Calculated properties

| formula | space group | theory | result |
|---|---|---|---|
| Sr6PdN (strontium palladium nitride) | C2/m, No. 12 | r2SCAN+rVV10 | calculated band gap energy Eg of the free-standing monolayer 0.00 eV |
| TlYI4 | C2/m | HSE06 | calculated band gap energy Eg of the free-standing monolayer 2.69 eV |
| SiAsTe3 | R-3 | HSE06 | calculated band gap energy Eg of the free-standing monolayer 1.64 eV |
| FeTe (iron telluride) | Cmme, No. 67 | HSE06 | calculated band gap energy Eg of the free-standing monolayer 1.24 eV |
| Th2H2SeS2 | R-3m, No. 166 | HSE06 | calculated band gap energy Eg of the free-standing monolayer 3.63 eV |
| Pb2PuI6 (lead plutonium iodide) | C2/m, No. 12 | HSE06 | calculated band gap energy Eg of the free-standing monolayer 0.95 eV |
| CuSe2Cl | P2_1/c, No. 14 | HSE06 | calculated band gap energy Eg of the free-standing monolayer 1.81 eV |
| Bi3SBr7 | P3m1, No. 156 | r2SCAN+rVV10 | calculated band gap energy Eg of the free-standing monolayer 2.61 eV; calculated minimum vertical band gap of the free-standing layer 3.12 eV; calculated monolayer bandgap with SOC 1.85 eV |
| In(TeO3)Br | P21/c | r2SCAN+rVV10 | calculated band gap energy Eg of the free-standing monolayer 3.79 eV; calculated monolayer bandgap with SOC 3.75 eV |
| ZrSnS4 | C2/m | r2SCAN+rVV10 | calculated band gap energy Eg of the free-standing monolayer 0.65 eV; calculated minimum vertical band gap of the free-standing layer 1.25 eV; calculated monolayer bandgap with SOC 0.63 eV |
| Ba4PtP | P2/m | r2SCAN+rVV10 | calculated band gap energy Eg of the free-standing monolayer 0.00 eV |
| C14H24N6Rb2 | P-1 | HSE06 | calculated band gap energy Eg of the free-standing monolayer 1.44 eV |
| Sr2Bi2Se5 (strontium bismuth selenide) | P-3m1, No. 164 | HSE06 | calculated band gap energy Eg of the free-standing monolayer 1.84 eV |
| AcBrClF | R3m, No. 160 | HSE06 | calculated band gap energy Eg of the free-standing monolayer 6.10 eV |
| LaHBrF | R-3m, No. 166 | r2SCAN+rVV10 | calculated band gap energy Eg of the free-standing monolayer 4.38 eV; calculated minimum vertical band gap of the free-standing layer 4.57 eV |
| VOBr | Pmmn | HSE06 | calculated band gap energy Eg of the free-standing monolayer 2.81 eV |
| In3TeSe3 | R-3, No. 148 | HSE06 | calculated band gap energy Eg of the free-standing monolayer 0.07 eV |
| TaSe2 | P-1 | HSE06 | calculated band gap energy Eg of the free-standing monolayer 0.57 eV |
| C10H10LiNO3 | C2, No. 5 | HSE06 | calculated band gap energy Eg of the free-standing monolayer 3.07 eV |
| ScGaBr4 | C2/m | HSE06 | calculated band gap energy Eg of the free-standing monolayer 2.21 eV |
| FeMoCl6 | P-31c | HSE06 | calculated band gap energy Eg of the free-standing monolayer 1.87 eV |
| intermetallic Sr2PtZn | R3m, No. 160 | r2SCAN+rVV10 | calculated band gap energy Eg of the free-standing monolayer 0.00 eV |
| Al2Si4O10(O2) | P-1 | HSE06 | calculated band gap energy Eg of the free-standing monolayer 5.73 eV |
| TlUOBr4 | C2/m, No. 12 | HSE06 | calculated band gap energy Eg of the free-standing monolayer 2.87 eV |